{"compound": "alpha-quartz SiO2", "space_group": "P3221", "system": "Ge on Si's site next to S on O's site, charge -1, spin 1/2, about C1 symmetry, nucleus: O with 1 Si at 1.59 Å and 1 Ge at 1.84 Å, 1.84 Å from the atom with the most spin", "method": "hybrid DFT (HSE06)", "remark": "a lower, rearranged state exists", "smallest-magnitude principal value of the ¹⁷O hyperfine tensor [MHz]": -102, "¹⁷O HFC principal value Aii (second largest in magnitude) [MHz]": -102, "largest-magnitude principal value of the ¹⁷O hyperfine tensor [MHz]": -174, "core contribution to the ¹⁷O Fermi contact term [MHz]": 18.3}
{"compound": "HZO", "space_group": "Pc", "system": "W_Hf–Ga_Hf center, polar orthorhombic phase, Hf and Zr in alternate (001) planes, charge 0, spin 1/2, about C1 symmetry, nucleus: O with 1 W at 1.94 Å, 1 Hf at 2.22 Å and 1 Zr at 2.22 Å, 1.94 Å from the atom with the most spin", "method": "hybrid DFT (HSE06)", "smallest-magnitude principal value of the ¹⁷O hyperfine tensor [MHz]": 8.25, "¹⁷O HFC principal value Aii (second largest in magnitude) [MHz]": 10.2, "largest-magnitude principal value of the ¹⁷O hyperfine tensor [MHz]": -18.0, "core contribution to the ¹⁷O Fermi contact term [MHz]": 4.89}
{"compound": "m-hafnium oxide", "system": "Hf-site vanadium, charge -2, spin 3/2, about C1 symmetry, nucleus: O with 3 Hf at 2.09 to 2.19 Å and 1 V at 2.20 Å, 2.2 Å from the atom with the most spin", "method": "hybrid DFT (HSE06)", "smallest-magnitude principal value of the ¹⁷O hyperfine tensor [MHz]": 1.14, "¹⁷O HFC principal value Aii (second largest in magnitude) [MHz]": 1.56, "largest-magnitude principal value of the ¹⁷O hyperfine tensor [MHz]": 2.25, "core contribution to the ¹⁷O Fermi contact term [MHz]": 0.17}
{"compound": "MgO", "space_group": "Fm-3m", "system": "Li on Mg's site next to interstitial H, charge -1, spin 1/2, about C3v symmetry, nucleus: O with 1 H at 1.90 Å and 5 Mg at 1.98 to 2.14 Å, 1.9 Å from the atom with the most spin, mean of 3 alike", "method": "hybrid DFT (HSE06)", "remark": "this charge is never the stable one", "smallest-magnitude principal value of the ¹⁷O hyperfine tensor [MHz]": -87.2, "¹⁷O HFC principal value Aii (second largest in magnitude) [MHz]": -87.3, "largest-magnitude principal value of the ¹⁷O hyperfine tensor [MHz]": -152, "core contribution to the ¹⁷O Fermi contact term [MHz]": 16.7}